Computed values

- chalcopyrite MgSiP₂ (space group I4̄2d, #122), (101) surface plane, outermost layer a half layer of P, subsurface Mg: r2SCAN surface energy averaged over both terminations 1.08 J m⁻², E − E_VBM of occupied surface states 0.61 eV, mean tensile surface stress averaged over in-plane directions 1.7 N/m
- Sc2Mg2Ag2AuZn (space group P-4m2), (101) surface, ending in 2 Sc over AuZn and, on the other side, ending in 2 Ag over 2 Mg: r2SCAN surface energy averaged over both terminations 1.31 J m⁻², mean tensile surface stress averaged over in-plane directions 1.2 N/m